gaseous GaMe2(nBu)⁺, doublet, cation of: butyldimethylgallium | ωB97X-D3(BJ) | Hirshfeld charge on the Ga atom: 0.61 e | Hirshfeld charge on each methyl ligand: -0.01 e | Hirshfeld charge on the butyl ligand: 0.43 e | Hirshfeld spin population on the Ga atom: 0.15 | Hirshfeld spin population on each methyl ligand: 0.06 | Hirshfeld spin population on the butyl ligand: 0.74
gas-phase reaction V(NEt2)4 + H2O → V(NEt2)3(OH) + HNEt2 | ωB97M-V//PBE0-D3(BJ) (remark: not checked against measurements; the barrier from the reactants' complex may be much higher) | activation enthalpy at 298 K (one step, from separated reactants): 27.2 kJ/mol | Gibbs energy of activation at 298 K and 1 bar (one step, from separated reactants): 81 kJ/mol | Gibbs energy of activation at 500 K and 1 bar (one step, from separated reactants): 115 kJ/mol | Gibbs energy of activation at 700 K and 1 bar (one step, from separated reactants): 149 kJ/mol
the reaction HCOOH* + Br* → HCOO* + HBr* on Mo(110) precovered with 5.3 Br per nm², 1.12 nm² cell | harmonic transition-state theory on RPBE//rev-vdW-DF2 (remark: the layer rearranges into a higher form than its reference, and a lower one may exist) | log10 of the forward rate constant in s⁻¹ (200 °C, per site at unit coverages): 1.9 | log10 of the forward rate constant in s⁻¹ (300 °C, per site at unit coverages): 3.9 | log10 of the forward rate constant in s⁻¹ (400 °C, per site at unit coverages): 5.3 | log10 of the backward rate constant in s⁻¹ (300 °C, per site at unit coverages): 7.8
wurtzite AlN with Sc on 25% of the cation sites, with the dopants filling whole columns along c, stress-free, Al36Sc12N48 cell | GGA-PBEsol (remark: the same calculation in r2SCAN+rVV10 missed its lab check) | electromechanical coupling kt²: 16.7 %
CH₃CH₂CHCH₂(a) → CH₃CHCHCH₂(a) + H(a) on the Rh(111) facet | harmonic transition-state theory on r2SCAN+rVV10//rev-vdW-DF2 (remark: the same calculation in rev-vdW-DF2 missed its lab check on barriers; the slab's lower magnetic state isn't used) | log10 of the forward rate constant in s⁻¹ (200 °C): 10.2 | log10 of the forward rate constant in s⁻¹ (300 °C): 10.6 | log10 of the forward rate constant in s⁻¹ (400 °C): 11.0 | log10 of the backward rate constant in s⁻¹ (300 °C, per site at unit coverages): 5.4 | log10 of the reaction probability per collision from the gas (300 °C): 0.0
isolated neutral He–O atom pair, lowest electronic state found, relative to the separate atoms | scalar-relativistic Hartree-Fock (remark: not checked against measurements) | interaction energy (1.2 Å apart): 3.990 eV | interaction energy (1.3 Å apart): 2.772 eV | interaction energy (1.4 Å apart): 1.909 eV | interaction energy (1.5 Å apart): 1.304 eV | interaction energy (1.6 Å apart): 0.884 eV | interaction energy (1.8 Å apart): 0.399 eV
the reaction CHCHCHCHC* → CCHCHCHC* + H* on Ru(10-15) | harmonic transition-state theory on r2SCAN+rVV10//rev-vdW-DF2 (remark: the same calculation in rev-vdW-DF2 missed its lab check on barriers) | log10 of the backward rate constant in s⁻¹ (300 °C, per site at unit coverages): 5.7
rutile (TiO₂), Se_O defect | r²SCAN | distance from the Se atom to its nearest neighbour, O (charge +6): 1.72 Å | displacement of the Se atom from the lattice site (charge +6): 1.55 Å | distance from the Se atom to its nearest neighbour, O (charge +4): 1.74 Å | displacement of the Se atom from the lattice site (charge +4): 1.49 Å | distance from the Se atom to its nearest neighbour, Ti (charge 0): 2.38 Å | displacement of the Se atom from the lattice site (charge 0): 0.54 Å
Ca-doped monoclinic ZrO₂ (P21/c) with 3.12% of cation sites doped, charge-compensating O vacancies on 1.56% of O sites and uncompensated O vacancies on a further 1.56%, stress-free, one quasi-random Zr31CaO62 cell | HSE06 on r2SCAN+rVV10 geometries (remark: not checked against measurements) | highest filled level relative to the polar Pca21 phase's (aligned at the anions): -0.17 eV | lowest empty level relative to the polar Pca21 phase's (aligned at the anions): -0.12 eV
transition state of the gas-phase protolysis CoCp(CO)2 + HI → CoI(CO)2 + CpH, triplet path | ωB97X-D3(BJ) | Co-C distance (breaking bond): 2.25 Å | Co-C Mayer bond order (breaking bond): 1.04 | H-I distance (breaking bond): 1.71 Å | H-I Mayer bond order (breaking bond): 0.73 | Co-I distance (forming bond): 2.75 Å | Co-I Mayer bond order (forming bond): 0.40
CH3NCH adsorbed on Hf/N-terminated HfN(100) | rev-vdW-DF2 (remark: the program warned about an electronic state) | net Bader charge on the adsorbate: -0.77 e | work function change on adsorption (one adsorbate per 1.03 nm²): -0.02 eV | highest harmonic wavenumber of the adsorbate: 2971 cm-1
B27 TiSi | HSE (remark: not checked against measurements) | Fermi surface area summed over both spins: 8.81 Å⁻² | mean Fermi velocity: 4.83 ×10⁵ m/s | density of states at the Fermi level: 0.173 states/(eV atom)